crystal, symmetry, case, functional, remark, defect formation enthalpy ΔHf [eV]
Ta13Mo3, Amm2, "neutral Mo vacancy (next to 1 Mo and 7 Ta), 32-atom cell, Ta-rich", hybrid DFT (HSE06), doubtful: it includes the strain energy of another functional's geometry, 3.16